## NiSi (nickel monosilicide) [Pnma], complex of substitutional Pt_Ni with off-centre O_Ni, MnP-type lattice, 96-site supercell, 2.84 Å apart on sites 2.65 Å apart, with 1 host neighbour(s) in common, O next to 3 Si
r2SCAN results
shortest O-Si distance: 1.75 Å
displacement of O off the lattice site: 1.19 Å